First-principles data

At the HSE06 level, Te replacing I (site 1 of 3) in Cs₂Mg₂Br₃I₃ (space group Pm, no. 6) (Te doping level: 11.1%) (remark: doubtful) shows a cell spin magnetic moment of 1 Bohr magnetons.
At the PBE+D3(BJ) level, As substituting for S (next to 3 Hf) in HfSnS4 (space group P-3m1) (1 in 16) (remark: doubtful) shows a cell spin magnetic moment of 0.342 Bohr magnetons and a maximum site-projected spin moment of 0.079 Bohr magnetons.
According to r²SCAN, Bi replacing Ca in CsCaCl₃ (space group Cmmm, no. 65) (1 in every 6, with -1.5% equibiaxial strain parallel to (110) in the ordered crystal's frame) has a cell spin magnetic moment of 1 Bohr magnetons and a maximum site-projected spin moment of 0.290 Bohr magnetons.
At the PBE level, As substituting for S in KYS2 (space group R-3m) (25% As) (remark: doubtful) shows a cell spin magnetic moment of 0.306 Bohr magnetons and a maximum site-projected spin moment of 0.119 Bohr magnetons.
According to PBEsol, As replacing Se in HfSe₂ (space group P3̄m1, no. 164) (-0.5% (0001) epitaxial strain, dopant fraction 1/18) (remark: doubtful) has a cell spin magnetic moment of 0.001 Bohr magnetons and a maximum site-projected spin moment of 0.000 Bohr magnetons.
According to PBE, a neutral Li interstitial in HfZr₂TiO₈ (space group Pm, no. 6) (calculated in a cell of 24 atoms) has a cell spin magnetic moment of 1 Bohr magnetons and a maximum site-projected spin moment of 0.679 Bohr magnetons.
According to PBEsol, Ga replacing Pb in galena (PbS) (1/16 substitution) (remark: doubtful) has a cell spin magnetic moment of 0.407 Bohr magnetons and a maximum site-projected spin moment of 0.095 Bohr magnetons.
According to LDA, a neutral H interstitial in GeSi2N4 (space group P21/m) (28-atom cell) (remark: doubtful: the moment doesn't fit the electron count, so bands are partly filled on this k-mesh) has a cell spin magnetic moment of 0.664 Bohr magnetons and a maximum site-projected spin moment of 0.224 Bohr magnetons.
According to PBEsol, F replacing O (site 1 of 2) in HfZrGe₂O₈ (space group I4̄, no. 82) (1/16 substitution) has a cell spin magnetic moment of 1 Bohr magnetons and a maximum site-projected spin moment of 0.235 Bohr magnetons.
At the r²SCAN level, B replacing C (next to 3 Si and 1 Ti) in HfTi₂Si₃C₆ (space group P31m, no. 157) (B doping level: 16.7%) shows a cell spin magnetic moment of 0.999 Bohr magnetons and a maximum site-projected spin moment of 0.268 Bohr magnetons.
At the LDA level, Zn replacing Ga (site 1 of 3) in InGa₆YN₈ (space group P4̄2m, no. 111) (1/12 substitution) (remark: doubtful) shows a cell spin magnetic moment of 0.333 Bohr magnetons and a maximum site-projected spin moment of 0.075 Bohr magnetons.
According to PBEsol, Zr replacing La in LaAlO₃ (space group Imma, no. 74) (1/8 substitution) has a cell spin magnetic moment of 0.999 Bohr magnetons.
At the PBEsol level, GeSn₃PO₇ (space group Pmm2, no. 25) (far configuration) (remark: doubtful: the moment doesn't fit the electron count, so bands are partly filled on this k-mesh) shows a cell spin magnetic moment of 1.881 Bohr magnetons and a maximum site-projected spin moment of 0.291 Bohr magnetons.
At the PBE level, Zn replacing Al in rhombohedral BiAlO₃ (1/8 substitution) shows a cell spin magnetic moment of 0.975 Bohr magnetons and a maximum site-projected spin moment of 0.091 Bohr magnetons.
According to PBE, As replacing O (4-fold site) in hexagonal La₂O₃ (1/18 substitution) has a cell spin magnetic moment of 1 Bohr magnetons and a maximum site-projected spin moment of 0.390 Bohr magnetons.
According to HSE03, Sb replacing Si in beta-Si₃N₄ (1/12 substitution) (remark: doubtful) has a cell spin magnetic moment of 0.000 Bohr magnetons and a maximum site-projected spin moment of 0.000 Bohr magnetons.